r²SCAN+D3(BJ)+SOC gives the neutral V_Hf defect in rhombohedral ordered Hf₀.₅Zr₀.₅C [R3̄m] (28-site supercell) a near-Fermi-level density of states (DOS, window half-width ≈ 0.4 eV) of 0.285 states/eV per atom.
r2SCAN meta-GGA gives the (101̄1) trigonal platinum diarsenide surface [P3̄m1] (15.7 Å thick layer) a calculated band gap E_g of 0.00 eV. Experimentally, bulk PtAs2 (Pa-3) has a band gap of 0.8 eV (polycrystal, thermal gap, approximate, sintered sample, from 700-1000 K data, resistivity vs temperature).
PBE0@PBE predicts that the (010) orthorhombic tin monosulfide surface [Pnma] (6.0 Å thick layer) has a calculated band gap E_g of 1.72 eV. In experiments on bulk SnS (Pnma), the band gap is 1.1 eV.
DFT (PBE) predicts that the (100) surface of Ga2AlNP2 [Imm2] (3.6 Å film) has a valence band maximum below the vacuum level of 5.19 eV.
HSE06@PBE gives the (010) surface of GaNbO4 [Cmmm] (10.0 Å film) an EA of 4.77 eV.
DFT (PBEsol) gives monoclinic PdPtGeSi [Cm] (remark: doubtful: it includes the strain energy of another functional's geometry) a formation enthalpy of -0.60 eV atom⁻¹.
PBE+D3(BJ) predicts that a neutral S vacancy (next to 3 Mo) in MoVS4 [P-6m2] (24-atom cell, from the pure elements) has a formation enthalpy of 3.31 eV.
r2SCAN meta-GGA gives rhombohedral KLiTa₂O₆ [R3] a formation enthalpy of -2.88 eV atom⁻¹.
DFT (PBE) gives the neutral Li_Nb defect in rhombohedral Li₂TaNbO₆ [R3] (40-site supercell) a net spin magnetization integrated over the cell of 4 μB and a max. atomic spin moment m_s of 0.720 μB.
r2SCAN meta-GGA predicts that the P_N defect (next to 6 W) in trigonal Ta₂W₂CN₃ [P3m1] (site fraction 1/12) has a substitution energy of 1.51 eV.
PW91 predicts that the (101̄0) L11 PtCu surface (6.3 Å thick layer) has a near-Fermi-level density of states (DOS, window half-width ≈ 0.2 eV) of 0.838 states/eV per atom.
DFT (PBEsol) predicts that the neutral V_Ga defect (site 1 of 2) in trigonal ordered In₀.₅Ga₀.₅N [P3m1] (biaxially strained by +1.5% in the (0001) plane (ordered-cell indices), supercell of 32 atoms, chemical potentials of the pure elements) has a formation enthalpy of 6.96 eV.